monoclinic AlGaO3(100) slab [C2/m, No. 12] by the study of adsorption in HSE06 (starting from r2SCAN's structures) => adsorption energy of OH by HSE06 2.29 eV
cesium metavanadate (CsVO3) [Pbcm, No. 57] by r²SCAN => calculated least direct gap 3.51 eV
MgNi2Ga [Fm-3m], compare: mixture by RPBE => volume in RPBE 13.43 Å³ per atom, formation energy in RPBE -0.304 eV per atom
ordered MgSe0.5S0.5 [R-3m, No. 166] by evGW0 => calculated band gap 4.00 eV